AlLiSiS₄ (Pc, No. 7)
functional: r2SCAN+rVV10
formation energy: -1.15 eV/atom

TlSrBa₂ (I4/m, No. 87)
functional: r2SCAN+rVV10
formation energy: -0.30 eV/atom